First-principles data

Formula	Space group	Theory	Result
Au₂GaInSr	No. 119	r²SCAN	field gradient Vzz (Au) -10.3 ×10²¹ V/m²; field gradient's asymmetry (Au) 0.09
Th2OsInPb	P21/m	r²SCAN	field gradient Vzz (Os) -38.5 ×10²¹ V/m²; field gradient's asymmetry (Os) 0.65; quadrupole coupling size (Os) 800 MHz; highest NQR line (Os) 428 MHz
HgP2	Pna21	r²SCAN	field gradient Vzz (Hg) -18.7 ×10²¹ V/m²; field gradient's asymmetry (Hg) 0.81; quadrupole coupling size (Hg) 175 MHz; highest NQR line (Hg) 96.8 MHz
Ag2HgGeTe4	I-42m	r²SCAN+rVV10	field gradient Vzz (Ge) -0.05 ×10²¹ V/m²; field gradient's asymmetry (Ge) 0.00; quadrupole coupling size (Ge) 0.214 MHz; highest NQR line (Ge) 0.036 MHz
AuC₂V₄Zn	No. 187	r²SCAN	field gradient Vzz (Au) -21.7 ×10²¹ V/m²; field gradient's asymmetry (Au) 0.00; quadrupole coupling size (Au) 287 MHz; highest NQR line (Au) 143 MHz
Y4OsBr4	C2/c	r²SCAN+rVV10	field gradient Vzz (Os) 17.6 ×10²¹ V/m²; field gradient's asymmetry (Os) 0.01; quadrupole coupling size (Os) 366 MHz; highest NQR line (Os) 183 MHz
BeHgS₂	No. 33	r²SCAN	field gradient Vzz (Hg) 6.84 ×10²¹ V/m²; field gradient's asymmetry (Hg) 0.39; quadrupole coupling size (Hg) 64.0 MHz; highest NQR line (Hg) 32.8 MHz
CeIn₄NaPd₂	No. 38	r²SCAN	field gradient Vzz (Na) 0.84 ×10²¹ V/m²; field gradient's asymmetry (Na) 0.89; quadrupole coupling size (Na) 2.12 MHz; highest NQR line (Na) 1.19 MHz